Simulation summary

With RPBE on r2SCAN geometries, we obtain for Ta-site Cu in amorphous Ru37Ta37N26 (mean value over the sites sampled) (remark: not checked against measurements; a learned potential made the glass; only 2 sites gave a value) a substitution energy (against bulk Cu and bulk Ta) of 2.16 eV.

Calculations on the etch step (*N)2(*NH)Ge(NH2) + HCl(g) → (*N)2(*NH)GeCl + NH3(g) (HCl replacing NH2; Ge in place of the reacting Si atom) on β-Si3N4(0001) with surface group densities of 6.0 nm⁻² for NH2 and 6.0 nm⁻² for NH (lateral cell size: 1.50 nm²) with r2SCAN+rVV10 yield a highest occupied level of the slab (before the step, relative to vacuum) of -4.27 eV, a lowest unoccupied level of the slab (before the step, relative to vacuum) of -0.57 eV, a highest occupied level of the slab (after the step, with any gaseous product gone, relative to vacuum) of -4.55 eV and a lowest unoccupied level of the slab (after the step, with any gaseous product gone, relative to vacuum) of -0.66 eV.

With rev-vdW-DF2, we obtain for the reaction Rh(acac)3(g) + 24 N2O(g) → Rh(s) + 15 CO2(g) + 21/2 H2(g) + 24 N2(g) (acac: acetylacetonate) (remark: this method missed its lab check, putting depositions too far uphill) an electronic reaction energy of -51.82 eV, a reaction free energy with each gas at 1 bar (200 °C) of -71.13 eV, a reaction free energy with each gas at 1 bar (300 °C) of -74.50 eV and a reaction free energy with each gas at 1 bar (400 °C) of -77.93 eV.

With detailed balance with unit sticking on optB88-vdW//rev-vdW-DF2, we obtain for SiI3N(CH3)2 on the Si-terminated (110) surface of Mo5Si3 (remark: the same calculation in rev-vdW-DF2 missed its lab check on binding energies) a log10 of the desorption rate constant in s⁻¹ (200 °C) of 6.9, a log10 of the desorption rate constant in s⁻¹ (300 °C) of 8.8 and a log10 of the desorption rate constant in s⁻¹ (400 °C) of 10.1.

With r2SCAN+rVV10//rev-vdW-DF2, we obtain for gaseous Be(BH4)2 in the saturated vapor over solid Be(BH4)2 (chain structure, space group I41cd, 8 formula units per primitive cell) (remark: the same calculation in rev-vdW-DF2 missed its lab check on differences between like compounds; melting and decomposition are ignored) a mole fraction (at the temperature where the vapor pressure is 1 Torr) of 1.

Calculations on CrB-type CaSi (r2SCAN-optimized geometry with lattice parameters c < a < b) with LAK yield a ballistic conductance per area (across the (111) plane) of 0.238 ×10¹⁵ S/m².

Calculations on the surface reaction CHCHCHCCHCH_ads → CHCHCHC_ads + C2H2_ads over Ru(10-11) with r2SCAN+rVV10//rev-vdW-DF2 (remark: the same calculation in rev-vdW-DF2 missed its lab check) yield an activation barrier from the adsorbed reactant of 0.81 eV.

With r2SCAN molecular dynamics, we obtain for one impact of a neutral 15 eV He atom on bare W(100) surface (perpendicular impact on a slab at 0 K, lateral offsets of 0.53 Å from an uppermost W and 1.73 Å from W lying 1.5 Å below the top, depth positive below the highest host atom) (remark: one trajectory, not a mean) a gain in potential energy (at 0.5 fs) of 0.02 eV, a gain in potential energy (at 2.9 fs) of 0.09 eV, a gain in potential energy (at 5.3 fs) of 0.24 eV, a gain in potential energy (at 7.8 fs) of 1.34 eV, a gain in potential energy (at 10.5 fs) of 12.10 eV and a gain in potential energy (at 11.5 fs) of 10.44 eV.

With RPBE//rev-vdW-DF2, we obtain for SiBr4(ads) → SiBr3(ads) + Br(ads) on HfSi(210) (Si termination, b < c < a setting) an energy of the transition state relative to the gas-phase reactant of 0.34 eV.

Calculations on a periodic (100) heterostructure of rutile-structured TiO2 and SnO2 (layers alternately 2 and 2 cation planes thick, stress-free, space group Pc, axes in the ideal rutile setting) with LDA (remark: the same calculation in PBEsol on the r2SCAN+rVV10 structure missed its lab check) yield an optical permittivity along a of 5.31, an optical permittivity along b of 5.55 and an optical permittivity along c of 6.17.

With PBE0-D3(BJ)//ωB97X-D3(BJ), we obtain for H atom loss from gaseous HOCH2CH2OH to form HOCHCH2OH (parent molecule: ethylene glycol) (remark: not checked against measurements) a bond dissociation energy at 0 K of 3.80 eV.

Calculations on the gas-phase dissociative electron attachment e⁻ + AlH(NMe2)2 → Al(NMe2)2 + H⁻ with r2SCAN-D4//ωB97X-D3(BJ) (remark: not checked against measurements) yield a thermochemical threshold energy at 0 K of 2.83 eV.

Calculations on a vanadium dopant on a C site in 4H-SiC (4H, C k site, +3 charge state, off-center V, resembling a vacancy–interstitial pair, free-carrier scattering neglected, defect concentration 1×10²⁰ cm⁻³) with HSE06 (partly with r2SCAN force constants) + T-matrix and Boltzmann transport (remark: the same calculation in r2SCAN missed its lab check on dopants that give free carriers; from a small supercell, whose images affect the defect strongly) yield a mean phonon-defect scattering rate from the mass change alone (2 THz) of 0.15 ns⁻¹, a mean phonon-defect scattering rate from the mass change alone (3 THz) of 0.87 ns⁻¹, a mean phonon-defect scattering rate from the mass change alone (4 THz) of 3.5 ns⁻¹, a mean phonon-defect scattering rate from the mass change alone (6 THz) of 41 ns⁻¹, a mean phonon-defect scattering rate from the mass change alone (8 THz) of 110 ns⁻¹ and a mean phonon-defect scattering rate from the mass change alone (12 THz) of 44 ns⁻¹.

Calculations on (1,3-cyclohexadiene)(p-cymene)ruthenium adsorbed on amorphous TiO2 film surface with an areal OH density of 4.1/nm² (1.46 nm² periodic slab model) with transition-state theory on rev-vdW-DF2//r2SCAN+rVV10 (remark: not checked against measurements; one patch of a glass that a learned potential made) yield a Arrhenius activation energy of molecular desorption (250 °C) of 1.00 eV, a log10 of the rate constant of molecular desorption in s⁻¹ (150 °C) of 6.6, a log10 of the rate constant of molecular desorption in s⁻¹ (250 °C) of 9.0, a log10 of the rate constant of molecular desorption in s⁻¹ (350 °C) of 10.5 and a log10 of the rate constant of molecular desorption in s⁻¹ (450 °C) of 11.6.

Calculations on the ligand transfer F* + Hhfac → hfac* + HF, which hands hfac to a top Si atom (originally bonded to 3 O and 1 F) on α-cristobalite SiO2(101) with 4.9 F atoms per nm² (in-plane supercell area: 1.63 nm2) with transition-state theory on rev-vdW-DF2//r2SCAN+rVV10 (remark: r2SCAN+rVV10 missed its lab check on barriers; the products lie above the transition state) yield a log10 of the rate of crossing the barrier in s⁻¹ (from the gas at 1 Torr, per free site, 150 °C) of -12.2, a log10 of the rate of crossing the barrier in s⁻¹ (from the gas at 1 Torr, per free site, 250 °C) of -10.1, a log10 of the rate of crossing the barrier in s⁻¹ (from the gas at 1 Torr, per free site, 350 °C) of -8.6, a log10 of the rate constant of crossing the barrier in s⁻¹ (from the adsorbed state, 150 °C) of -3.4, a log10 of the rate constant of crossing the barrier in s⁻¹ (from the adsorbed state, 250 °C) of -0.6 and a log10 of the rate constant of crossing the barrier in s⁻¹ (from the adsorbed state, 350 °C) of 1.3.

With B2GP-PLYP-D3(BJ)//ωB97X-D3(BJ), we obtain for the CH⁻ + CF fragmentation channel in DEA to gaseous C2HF (parent molecule: fluoroacetylene) (remark: not checked against measurements) a thermochemical threshold energy at 0 K of 6.33 eV.

Calculations on aqueous-phase HCl attack cleaving the Hf–N linkage of the Hf(OH)3-NH2 cluster representing an oxidized hafnium nitride surface (3 additional explicit water molecules, 1 M preassociated etchant, incoming ligand binds to the metal first) with LC-ωPBE-D3(BJ)/SMD//B3LYP-D4 (remark: this method missed its lab check; the metal has fewer neighbors than in many solids, so may react far more easily than its film; the metal may hold too few waters; ωB97M-V's barriers on metals are below measured ones) yield a Gibbs energy barrier at 25 °C (largest rise from the reactants or any minimum reached first) of 63.6 kJ/mol and a log10 of the Eyring rate per bond in s⁻¹ (25 °C, 1 mol/L of preassociated etchant) of 1.7.

Calculations on [Fe(HP2O7)(OH)(H2O)3]⁻(aq) (octahedral, sextet, ligand bound by 2 phosphoryl O, protonated at phosphoryl O; ligand, in any protonation state: pyrophosphate) with ωB97M-V/SMD//B3LYP-D4 with no outer waters yield an intrinsic atomic orbital charge on Fe of 1.89 e, an intrinsic atomic orbital charge on the HP2O7 ligand of -2.48 e, a mean intrinsic atomic orbital charge per water ligand of 0.07 e, an intrinsic atomic orbital charge on the hydroxide ligand of -0.63 e, an intrinsic atomic orbital charge on the most positive H of 0.438 e and a spin population on Fe of 4.30.

Calculations on the reaction SiH3CH3(g) → SiH2CH3* + H* (dissociative adsorption; SiH2CH3 goes to the Sb atom and H to the Si atom) at the two atoms of one dimer (bare Si and bare Sb) on clean Si(001)-2×1 (2.36 nm² cell) with RPBE//r2SCAN+rVV10 (remark: r2SCAN+rVV10 missed its lab check on barriers) yield an activation barrier (from the adsorbed state) of 0.64 eV, a transition-state energy (relative to the separated reactants) of 0.75 eV, a reverse barrier of 1.11 eV and an overall barrier (largest rise from any state to a later one) of 0.75 eV.

With HSE06 on r2SCAN+rVV10 geometries, we obtain for a free-standing (001) film of 6 cation layers cut from polar orthorhombic (Pca21) ZrO2 (polar axis c, at -3% biaxial strain, with 1 × (OH⁻ added on the positive face and H⁺ added on the negative face) per 25 Å² cell) (remark: not checked against measurements; sensitive to the arrangement of H; the k-mesh can miss a band edge) an electron affinity (from the bulk band edge, polarization's positive face) of 1.94 eV and an electron affinity (from the bulk band edge, polarization's negative face) of 2.64 eV.

Calculations on HCOOH* + O* -> HCOO* + OH* on Mo (321) with optB88-vdW//rev-vdW-DF2 (remark: the same calculation in rev-vdW-DF2 missed its lab check) yield an activation barrier from the separately adsorbed reactants of 0.17 eV.

Calculations on the gas-phase DEA reaction SnClBr2 + e⁻ → SnClBr + Br⁻ with B2GP-PLYP-D3(BJ)//ωB97X-D3(BJ) (remark: not checked against measurements) yield a thermochemical threshold energy at 0 K of -1.90 eV.

Calculations on interstitial B at the Σ5 (310)[001] STGB in L1_2-ordered Al3Sc (1.06 nm² per solute atom) with RPBE (remark: not checked against measurements) yield a Rice-Wang change in the work of separation per solute atom (negative if embrittling) (solute at its most stable site on either fracture surface) of -0.04 eV.

Calculations on a random distribution of interstitial carbon in WSi2 (I4/mmm) (concentration of 5.8 per 100 host sites) with PBEsol (remark: the interstitials may not be on their most stable site) yield a density of states at the Fermi level of 0.15 states/(eV atom).